1. polar orthorhombic (Pca21) HfO2 with Ca on 6.25% of the cation sites and compensating vacancies on 3.12% of the O sites, (111) film at 0% biaxial strain, one quasi-random Hf30Ca2O62 cell, uniform polarization reversal with oxygen crossing the cation planes, through Pbcm: r²SCAN+rVV10 (remark: this method missed its lab check; real films switch at far lower fields) intrinsic coercive field from the path's steepest slope (forward) 19.9 MV/cm, intrinsic coercive field from the path's steepest slope (backward) 19.0 MV/cm
2. non-centrosymmetric orthorhombic ZrO2 (Pca2_1) with a cation-site Al fraction of 12.5%, a compensating O-site vacancy fraction of 3.12% and dopant clustering on adjacent sites, stress-free, Zr28Al4O62 cell, uniform polarization reversal with oxygen crossing the cation planes, through Pbcm: r2SCAN meta-GGA (remark: the same calculation in r2SCAN+rVV10 missed its lab check; real films switch at far lower fields) intrinsic coercive field from the path's steepest slope (forward) 15.2 MV/cm, intrinsic coercive field from the path's steepest slope (backward) 13.2 MV/cm
3. polar orthorhombic (Pca21) ZrO2 with Y on 12.5% of the cation sites and compensating vacancies on 3.12% of the O sites, (001) film at +2% biaxial strain, one quasi-random Zr28Y4O62 cell, uniform polarization reversal with the polar and spacer layers swapping roles: DFT-LDA (remark: the same calculation in r2SCAN+rVV10 missed its lab check; a more distorted form of the stress-free polar phase is lower; real films switch at far lower fields) intrinsic coercive field from the path's steepest slope (forward) 5.4 MV/cm, intrinsic coercive field from the path's steepest slope (backward) 4.0 MV/cm
4. polar orthorhombic (Pca21) Hf0.75Zr0.25O2 with Mg on 6.25% of the cation sites and compensating vacancies on 3.12% of the O sites, stress-free, one quasi-random Hf23Zr7Mg2O62 cell, uniform polarization reversal through the tetragonal structure: DFT-LDA (remark: the same calculation in r2SCAN+rVV10 missed its lab check; real films switch at far lower fields) intrinsic coercive field from the path's steepest slope (forward) 10.3 MV/cm, intrinsic coercive field from the path's steepest slope (backward) 9.7 MV/cm
5. polar orthorhombic (Pca21) ZrO2 with Sr on 6.25% of the cation sites and Ta on 12.5% of the cation sites, stress-free, one quasi-random Zr26Ta4Sr2O64 cell, uniform polarization reversal with oxygen crossing the cation planes, through Pbcm: DFT (PBEsol) (remark: the same calculation in r2SCAN+rVV10 missed its lab check; real films switch at far lower fields) intrinsic coercive field from the path's steepest slope (forward) 13.5 MV/cm, intrinsic coercive field from the path's steepest slope (backward) 14.5 MV/cm
6. polar orthorhombic (Pca21) HfO2 with La on 6.25% of the cation sites and compensating vacancies on 1.56% of the O sites, (001) film at -2% biaxial strain, one quasi-random Hf30La2O63 cell, uniform polarization reversal through the tetragonal structure: r2SCAN meta-GGA (remark: the same calculation in r2SCAN+rVV10 missed its lab check; the tetragonal structure is distorted; real films switch at far lower fields) intrinsic coercive field from the path's steepest slope (forward) 22.1 MV/cm, intrinsic coercive field from the path's steepest slope (backward) 8.1 MV/cm
7. wurtzite Al0.67Sc0.33N with C on 2.08% of the anion sites and O on 2.08% of the anion sites, stress-free, one quasi-random Al32Sc16CN46O cell, uniform polarization reversal through the layered hexagonal structure: DFT-LDA (remark: the same calculation in r2SCAN+rVV10 missed its lab check; real films switch at far lower fields) intrinsic coercive field from the path's steepest slope (forward) 8.4 MV/cm, intrinsic coercive field from the path's steepest slope (backward) 6.8 MV/cm
8. polar orthorhombic (Pca21) HfO2 with Y on 6.25% of the cation sites and compensating vacancies on 1.56% of the O sites, (111) film at +1% biaxial strain, one quasi-random Hf30Y2O63 cell, uniform polarization reversal with oxygen crossing the cation planes, through Pbcm: r2SCAN meta-GGA (remark: the same calculation in r2SCAN+rVV10 missed its lab check; real films switch at far lower fields) intrinsic coercive field from the path's steepest slope (forward) 20.0 MV/cm, intrinsic coercive field from the path's steepest slope (backward) 19.5 MV/cm
9. polar o-Hf0.5Zr0.5O2 co-doped with cation-site Sc (6.25%) and anion-site Cl (3.12%), stress-free, one quasi-random Hf15Zr15Sc2O62Cl2 cell, uniform polarization reversal with oxygen crossing the cation planes, through Pbcm: DFT (PBEsol) (remark: the same calculation in r2SCAN+rVV10 missed its lab check; real films switch at far lower fields) intrinsic coercive field from the path's steepest slope (forward) 14.5 MV/cm, intrinsic coercive field from the path's steepest slope (backward) 14.0 MV/cm
10. Mg and Hf co-doped wurtzite AlN (8.33% and 8.33% of cation sites, respectively), (0001) film at -2% biaxial strain, one quasi-random Al40Mg4Hf4N48 cell, uniform polarization reversal through the layered hexagonal structure: DFT-LDA (remark: the same calculation in r2SCAN+rVV10 missed its lab check; real films switch at far lower fields) intrinsic coercive field from the path's steepest slope (forward) 37.1 MV/cm, intrinsic coercive field from the path's steepest slope (backward) 36.2 MV/cm
11. polar orthorhombic (Pca21) ZrO2 with La on 3.12% of the cation sites and V on 3.12% of the cation sites, stress-free, one quasi-random Zr30LaVO64 cell, uniform polarization reversal through the tetragonal structure: DFT (PBEsol) (remark: the same calculation in r2SCAN+rVV10 missed its lab check; real films switch at far lower fields) intrinsic coercive field from the path's steepest slope (forward) 7.5 MV/cm, intrinsic coercive field from the path's steepest slope (backward) 7.7 MV/cm
12. polar orthorhombic (Pca21) ZrO2 with Ga on 6.25% of the cation sites and compensating vacancies on 1.56% of the O sites, (111) film at -1% biaxial strain, one quasi-random Zr30Ga2O63 cell, uniform polarization reversal with the polar and spacer layers swapping roles: DFT (PBEsol) (remark: the same calculation in r2SCAN+rVV10 missed its lab check; the polar phase is strongly distorted; real films switch at far lower fields) intrinsic coercive field from the path's steepest slope (forward) 5.9 MV/cm, intrinsic coercive field from the path's steepest slope (backward) 3.2 MV/cm